DFT results

Q: What does DFT-HSE06 give for HfNi$_2$O$_5$ [Pbam]?
A: The calculated least direct gap is 1.96 eV and the density is 8.01 g/cm³.

Task: estimate the DFT-r2SCAN result for Al4Ge3 [Fd-3m].
Answer: volume 21.6 Å³ per atom

Q: What does r²SCAN+rVV10 give for AlSn2Bi [P-3]?
A: The calculated band gap is 0.00 eV.

Task: estimate the DFT-r2SCAN result for the NbSe$_4$ (210) surface [P4/mcc].
Answer: surface energy 0.11 J/m²

Task: estimate the DFT-r2SCAN result for Mn$_5$Sn$_3$Zr$_2$ [P4/nmm].
Answer: formation energy -0.27 eV per atom

Task: estimate the r²SCAN+U result for the Mn$_2$O$_6$TcTi (010) surface [Pc].
Answer: surface energy 2.29 J/m²

Q: What does r²SCAN+U give for Fe$_2$O$_{11}$Zn$_8$ [P2]?
A: The shear modulus is 45 GPa and the Young's modulus is 121 GPa.

Q: What does DFT-HSE06 give for MgFe2O4 [R-3m]?
A: The calculated band gap is 3.28 eV.

Task: estimate the DFT-r2SCAN result for Cu$_2$GeO$_5$ [P1].
Answer: largest atomic moment 0.69 μB, magnetisation 0.00 T, size of the spin polarisation at Fermi level 0.00 % and lead of parallel spins over the best other order -41 meV per magnetic atom

Task: estimate the DFT-r2SCAN result for CuNi$_4$Pd$_4$ [I4/mmm] (remark: the magnetic order is undecided).
Answer: largest atomic moment 0.91 μB, magnetisation 0.00 T, size of the spin polarisation at Fermi level 0.00 % and lead of parallel spins over the best other order 0.0 meV per magnetic atom

Q: What does DFT-r2SCAN give for AgPd$_2$Zn$_3$ [P4/mmm] (spin polarisation off)?
A: The formation energy is -0.40 eV per atom.

Q: What does r²SCAN+U+rVV10 give for AlS$_3$Ti [I4$_1$/amd]?
A: The calculated band gap is 0.87 eV.